Calculated properties

chalcopyrite LISe by hybrid DFT (HSE06) → formation energy -1.0 eV/atom
trigonal PbInScBr6 (P312, #149) by PET-OMat-S (machine-learned potential) → formation energy -1.4 eV/atom
monoclinic InTlRb2O4 (P2/m, #10) by DFT-PBEsol → formation energy -1.3 eV/atom
orthorhombic Cd3PdIr2 (Cmmm, #65) by hybrid DFT (HSE06) → formation energy 0.0 eV/atom
hexagonal Mg4AuZr (P6/mmm, #191) by DFT-PBEsol → formation energy -0.1 eV/atom
orthorhombic GaRu2Y2 (Immm, #71) by DFT (LDA) (remark: doubtful: it includes the strain energy of another functional's geometry) → formation energy -0.5 eV/atom
monoclinic Ca2S5O (C2, #5) by DFT (r2SCAN) → formation energy -1.1 eV/atom
tetragonal AuAgYMg (I4/mmm, #139) by PET-OMAD-S (machine-learned potential) → formation energy -0.5 eV/atom